r²SCAN gives Ra2SrNpO6 in No. 14 a ΔEf of -3.20 eV per atom.